Measurements on YPb2 (phase not stated) find a formation enthalpy of -111.7 kJ/mol (direct isoperibol calorimetry). Within the RPA on formation and cohesion (on PBEsol's orbitals), the Y-Pb compound YPb₂ in Cmcm, no. 63 is found to have a compound formation energy from RPA total energies of -0.49 eV atom⁻¹ and a RPA atomization energy per atom of 3.70 eV atom⁻¹.